Computed values

| Compound | Symmetry | System | Theory | Surface energy σ [J/m2] |
|---|---|---|---|---|
| YbB12 | Fm-3m | (210) surface | r²SCAN+rVV10 | 3.04 |
| ZrMoAl6 | P4/mmm | (112) surface | r2SCAN | 1.55 |
| Cu2MgSiTe4 | I-42m | (0 0 1) facet | PBEsol | 0.35 |
| Hf6CN2 | P-31m | (2-1-11) facet | r2SCAN | 1.87 |
| Ti5Mn7 | P-3m1 | (11-22) facet | r2SCAN | 1.98 |
| Pd3Au5 | Cmmm | (0 1 0) facet | RPBE | 0.93 |
| Ti3MoC3 | Cmcm | (0 0 1) facet | r2SCAN | 1.81 |
| AgIn2I3 | Pnma | (102) surface | r²SCAN+rVV10 | 0.21 |
| Y15PdAu16 | Fm-3m | (1 1 0) facet | r2SCAN | 1.02 |
| VNi6Ge | P4/mmm | (112) surface, no spin | r2SCAN | 1.99 |
| Ta4Cu3 | P6/mmm | (11-23) facet | r2SCAN | 2.58 |
| Nb21S8 | I4/m | (130) surface | r2SCAN | 1.70 |